With r2SCAN, we obtain for Mg on the Si site complexed with Mg on the Si site in α-quartz SiO2 (in the q = 0 charge state) (remark: such values missed their lab check) an initial-state chemical shift of the oxygen 1s binding energy for one atom 2.8 Å from the centre of the defect, referenced to the perfect lattice of 2.05 eV, an initial-state chemical shift of the silicon 2p binding energy for one atom 3.5 Å from the centre of the defect, referenced to the perfect lattice of -0.47 eV, an initial-state chemical shift of the silicon 2p binding energy for one atom 3.7 Å from the centre of the defect, referenced to the perfect lattice of -1.25 eV, an initial-state chemical shift of the silicon 2p binding energy for one atom 3.8 Å from the centre of the defect, referenced to the perfect lattice of 0.40 eV, an initial-state chemical shift of the oxygen 1s binding energy for one atom 3.8 Å from the centre of the defect, referenced to the perfect lattice of -0.13 eV and an initial-state chemical shift of the oxygen 1s binding energy for one atom 4.3 Å from the centre of the defect, referenced to the perfect lattice of 0.09 eV. Calculations on W on Hf's site in monoclinic HfO2 (space group P21/c) (charge +2) with r2SCAN (remark: such values missed their lab check) yield an initial-state O 1s BE shift vs. pristine bulk (one atom at 1.9 Å from the defect center, lower-valued of 2 distinct environments there) of 1.43 eV, an initial-state ΔEB(O 1s) w.r.t. perfect crystal (one atom at r = 1.9 Å from defect center, higher-valued of 2 site types at this r) of 1.76 eV, an O 1s EB(defective) − EB(pristine), initial state only, single atom, 3rd highest value of 3 kinds of site at 2.0 Å from the defect centre of 1.07 eV, an initial-state ΔEB(O 1s) w.r.t. perfect crystal (one atom at r = 2.0 Å from defect center, 2nd highest value of 3 site types at this r) of 1.15 eV, an initial-state O 1s BE shift vs. pristine bulk (one atom at 2.0 Å from the defect center, highest-valued of 3 distinct environments there) of 1.22 eV and an initial-state O 1s BE shift vs. pristine bulk (one atom at 2.2 Å from the defect center, lower-valued of 2 distinct environments there) of 0.62 eV.